- (010)-oriented ordered In₀.₈Al₀.₂N surface (Cm), 6.9 Å film: GGA-PBEsol valence band maximum below the vacuum level 5.32 eV
- Ti₂Mn₂Ir₂ZnAl (P-4m2), neutral point defect V(Al), 32-atom cell, from the pure elements: SevenNet-l3i5 (machine-learned potential) formation enthalpy 2.75 eV
- SO₃ (P2₁/c), point defect Pd(S), 1 in 8: r2SCAN+rVV10 volume change per atom -0.499 %
- MoFeRhNi (I-4m2): GGA-PBEsol average DOS within approximately ±0.4 eV of the Fermi level 0.850 states/eV per atom, spin polarization ratio near the Fermi energy -18.29 %, largest single-site spin moment (m_max) 2.210 Bohr magnetons
- Cs₂CdGeS₃O (P1): HSE effective mass of electrons 0.41 m0
- SrFeO₆I (P312): GGA-PBEsol (remark: not the ground state; without LO-TO splitting) highest phonon wavenumber at q = 0 (without LO–TO splitting) 678 1/cm
- Ti₅Ge₃ (P6₃/mcm): HSE12s average DOS within approximately ±0.4 eV of the Fermi level 0.450 states/eV per atom
- SrCuGa₆ (P4/mmm), neutral point defect V(Ga) (next to 5 Ga), 32-atom cell: HSE average DOS within approximately ±0.4 eV of the Fermi level 0.239 states/eV per atom
- TlGeSbBr6 (P312), neutral Li interstitial, 27-atom cell, from the pure elements: GGA-PBEsol formation enthalpy -0.95 eV
- (11-20)-oriented Sc₂NS surface (P6₃/mmc), 6.6 Å film: HSE work function Φ 2.69 eV
- chalcopyrite AgAlSe2 (I-42d), Ti substituting for Al, 1 in 10: r²SCAN net spin magnetisation per cell 1 Bohr magnetons, largest single-site spin moment (m_max) 0.881 Bohr magnetons
- (10-10)-oriented NbMo₂ surface (P-3m1), 3.9 Å film: DFT-LDA work function Φ 3.79 eV
- Sb₆SSe₃Te₅ (Cm), two-dimensional crystal, 2 layers: r2SCAN+D4 (remark: doubtful) CBM depth below vacuum 4.43 eV
- IrRhZnAl (F-43m), (110) surface, 8.4 Å film: GGA-PBEsol work function Φ 4.89 eV
- (010)-oriented Ca₃Pd₄Sn₂ surface (C2/m), 4.5 Å film: r²SCAN work function Φ 2.69 eV
- CuSnBi (F-43m): GGA-PBEsol lattice parameter a 6.578 Å, volumetric mass density 9.129 g cm⁻³, average distance from each atom to its closest neighbor 2.848 Å, mean interatomic distance between tin and its 4 nearest neighbouring atoms 2.848 Å